ordered HgAs1.5P0.5 (Pc, monoclinic) | DFT-HSE06 | electron effective mass m*: 0.20 mₑ
O4PtSn (Fdd2, orthorhombic) | DFT-r2SCAN | electron effective mass m*: 0.48 mₑ
O6Pb3Sn (R-3, rhombohedral) | DFT (LDA) | electron effective mass m*: 2.10 mₑ
OsSb4 (C2221, orthorhombic) | DFT-PBEsol | electron effective mass m*: 0.48 mₑ
BGaP2 (R3m, rhombohedral) | DFT (LDA) (remark: doubtful: the gap is so narrow that the bands may be inverted) | electron effective mass m*: 0.31 mₑ
As2S2Se (R-3m, rhombohedral) | r2SCAN+D3(BJ) (remark: doubtful) | electron effective mass m*: 0.19 mₑ
Cl4InMoO (C2, monoclinic) | r2SCAN+rVV10 (remark: doubtful) | electron effective mass m*: 3.76 mₑ
LiRhSnTi (F-43m, cubic) | WC | electron effective mass m*: 0.90 mₑ
AsIn3Te4Zn (P1, triclinic) | DFT-PBEsol | electron effective mass m*: 0.06 mₑ
Y2Br4ICl (Cm) | r2SCAN+D3(BJ) (remark: doubtful) | electron effective mass m*: 1.03 mₑ
B3GaN4 (P3m1, trigonal) | GFN1-xTB (tight binding) | electron effective mass m*: 1.73 mₑ
GaPSe4 (P-42c) | GLLB-SC | electron effective mass m*: 0.93 mₑ
Ge3Se2SnTe2 (R3m, rhombohedral) | DFT-HSE06 | electron effective mass m*: 0.24 mₑ
SnSrTe2 (Cm, monoclinic) | DFT-HSE06 | electron effective mass m*: 0.33 mₑ
HgIn2SeTe3 (Cm, monoclinic) | r2SCAN+D3(BJ) | electron effective mass m*: 0.11 mₑ
BeCd2ZnS4 (R3m) | DFT (LDA) | electron effective mass m*: 0.17 mₑ
Br2HLu (P63/mmc, hexagonal) | rev-vdW-DF2+U+SOC | electron effective mass m*: 0.80 mₑ
AlNbO4 (F-43m) | DFT-r2SCAN | electron effective mass m*: 2.38 mₑ
BiCl6In (P312, trigonal) | rVV10 | electron effective mass m*: 0.73 mₑ
BaF6Si (Fm-3m, cubic) | TASK | electron effective mass m*: 0.65 mₑ
Cd2MnS3 (P63mc, hexagonal) | DFT-PBEsol (remark: not the ground state) | electron effective mass m*: 0.09 mₑ
ClLa3O4 (P4/mmm, tetragonal) | SG4 | electron effective mass m*: 0.60 mₑ
Ge2In2S7 (C2/m, monoclinic) | DFT-HSE06 (remark: doubtful: it relaxed to a cell whose proportions differ from the given one's by over 8%) | electron effective mass m*: 0.14 mₑ
OSZn2 (Pmmn, orthorhombic) | DFT-r2SCAN | electron effective mass m*: 0.26 mₑ
LiNbOsSi (F-43m) | DFT-r2SCAN | electron effective mass m*: 0.30 mₑ
CuMgP (F-43m, cubic) | DFT (LDA) | electron effective mass m*: 0.46 mₑ
AsB5N2P2 (R3m, rhombohedral) | TM (remark: doubtful: the gap is so narrow that the bands may be inverted) | electron effective mass m*: 0.43 mₑ
AsCaN4P (Cc, monoclinic) | optB88-vdW | electron effective mass m*: 0.64 mₑ
NaAgCaSnS4 (I-4) | DFT-HSE06 | electron effective mass m*: 0.37 mₑ
Al5AsSb4 (R3m) | DFT-HSE06 | electron effective mass m*: 0.15 mₑ
AuLi2NaO (P4/mmm, tetragonal) | WC | electron effective mass m*: 0.29 mₑ
BaO6Ta2 (C2/m, monoclinic) | DFT-r2SCAN | electron effective mass m*: 1.11 mₑ